DFT results

compound	system	theory	remark	result
clean W(110) surface	reaction C4H10N* + H2 → BuNH2 + H* at a full inhibitor layer of butylamine (bound by BuNH2 → C4H10N* + ½ H2; 6.1 per nm²), 1.48 nm² supercell, gas pressure 10 Pa	transition-state theory on optB88-vdW//r2SCAN+rVV10	r2SCAN+rVV10 missed its lab check on layers' densities and losses; a higher saddle may lie on the way	log10 k_r (reverse reaction, k_r in s⁻¹) at 250 °C 11.6; log10 of the fraction of impinging molecules that react at 250 °C -8.5
half-monolayer Cl adsorbed in the fourfold hollows of Cu(100) (c(2×2) overlayer)	reaction HfCl4 → HfCl4 (which only trades Cl with the surface, and is left with no bond to it), 1.01 nm² supercell, gas pressure 10 Pa	transition-state theory on r2SCAN+rVV10	this method missed its lab check on sticking probabilities; a product has no bond to the surface, and might desorb	log10 k_r (reverse reaction, k_r in s⁻¹) at 250 °C 1.1
bare TiN(100)	reaction Si2Cl6 → Si(SiCl3)Cl2* + Cl* at a full inhibitor layer of butanethiol (bound by BuSH → C4H9S* + ½ H2; 5.6 per nm²), less one molecule per cell,, 1.78 nm² cell, gas at 10 Pa	transition-state theory on r2SCAN+rVV10	not checked against measurements; a product has no bond to the surface, and might desorb; from a constrained structure, not a true saddle; includes a rearrangement of the surface; other bonds change too; the inhibitors move aside, over an unknown barrier; the reference layer relaxed to a lower form; the top may be a constrained point on the way into the layer; with estimated vibrations	log10 k_r (reverse reaction, k_r in s⁻¹) at 400 °C 5.5
clean Ru(0001) surface	reaction Ir(MeCp)(chd) → C12H14Ir* + H* (by C-H scission; Ir(MeCp)(chd) = (1,3-cyclohexadiene)(methylcyclopentadienyl)iridium), 1.01 nm² supercell, gas pressure 10 Pa	transition-state theory on optB88-vdW//r2SCAN+rVV10	r2SCAN+rVV10 missed its lab check on sticking probabilities; a higher saddle may lie on the way; crowded by its periodic images; with estimated vibrations	log10 k_r (reverse reaction, k_r in s⁻¹) at 250 °C 1.4; log10 of the fraction of impinging molecules that react at 250 °C 0.0